orthorhombic Sb₃O₇F (Cmmm)
functional: r2SCAN meta-GGA
average Bader volume per Sb atom: 8.5 Å³
average Bader volume per O atom: 13.2 Å³
average Bader volume per F atom: 12.7 Å³

tetragonal Ca₂Ag₄Ga₃Sn (P4̄m2)
functional: r2SCAN meta-GGA
average Bader volume per Ca atom: 15.3 Å³
average Bader volume per Ag atom: 24.3 Å³
average Bader volume per Ga atom: 20.4 Å³
average Bader volume per Sn atom: 26.2 Å³

tetragonal VNi₅Zn₄ (P4/mmm)
functional: r2SCAN meta-GGA
average Bader volume per V atom: 10.1 Å³
average Bader volume per Ni atom: 12.2 Å³
average Bader volume per Zn atom: 11.1 Å³

orthorhombic TiMoB₂ (Pmc2₁)
functional: r2SCAN meta-GGA
average Bader volume per Ti atom: 8.6 Å³
average Bader volume per Mo atom: 14.0 Å³
average Bader volume per B atom: 9.3 Å³

orthorhombic Sr₃Mg₂In₃ (Cmcm)
functional: r2SCAN meta-GGA
average Bader volume per Sr atom: 23.5 Å³
average Bader volume per Mg atom: 13.2 Å³
average Bader volume per In atom: 53.5 Å³

Ba8Pd2PtAu (P2/m)
functional: r2SCAN meta-GGA
average Bader volume per Ba atom: 43.1 Å³
average Bader volume per Pd atom: 49.2 Å³
average Bader volume per Pt atom: 49.6 Å³
average Bader volume per Au atom: 54.4 Å³

C14H12N4O4 (Pc)
functional: r2SCAN+rVV10
average Bader volume per C atom: 10.1 Å³
average Bader volume per H atom: 5.5 Å³
average Bader volume per O atom: 16.8 Å³
average Bader volume per N atom: 11.3 Å³

orthorhombic LaY₂Mg₃Pt₃ (Amm2)
functional: r2SCAN meta-GGA
average Bader volume per La atom: 22.6 Å³
average Bader volume per Y atom: 16.6 Å³
average Bader volume per Mg atom: 7.4 Å³
average Bader volume per Pt atom: 39.9 Å³

Sc2ZnSn2 (P4/mbm)
functional: r2SCAN meta-GGA
average Bader volume per Sc atom: 13.3 Å³
average Bader volume per Zn atom: 21.8 Å³
average Bader volume per Sn atom: 30.7 Å³

RhPd5 (P4/mmm)
functional: r2SCAN meta-GGA
average Bader volume per Rh atom: 14.5 Å³
average Bader volume per Pd atom: 14.9 Å³

tetragonal Mg₂Rh₅GaSi₂ (P4/mbm)
functional: r2SCAN meta-GGA
average Bader volume per Mg atom: 5.7 Å³
average Bader volume per Rh atom: 20.3 Å³
average Bader volume per Ga atom: 12.5 Å³
average Bader volume per Si atom: 10.0 Å³

MgZn2Al2 (I4/mmm)
functional: r2SCAN meta-GGA
average Bader volume per Mg atom: 7.4 Å³
average Bader volume per Zn atom: 25.9 Å³
average Bader volume per Al atom: 14.3 Å³

orthorhombic TiNbAs (Pmmn)
functional: r2SCAN meta-GGA
average Bader volume per Ti atom: 11.7 Å³
average Bader volume per Nb atom: 15.7 Å³
average Bader volume per As atom: 22.9 Å³

cubic Nb₄Fe₂C (Fd3̄m)
functional: r2SCAN meta-GGA
average Bader volume per Nb atom: 15.1 Å³
average Bader volume per Fe atom: 14.9 Å³
average Bader volume per C atom: 11.4 Å³

BaFe2Ga9 (P6/mmm)
functional: r2SCAN meta-GGA
average Bader volume per Ba atom: 26.3 Å³
average Bader volume per Fe atom: 13.3 Å³
average Bader volume per Ga atom: 17.8 Å³

monoclinic LaY₂C₆ (C2/m)
functional: r2SCAN meta-GGA
average Bader volume per La atom: 20.2 Å³
average Bader volume per Y atom: 13.9 Å³
average Bader volume per C atom: 14.4 Å³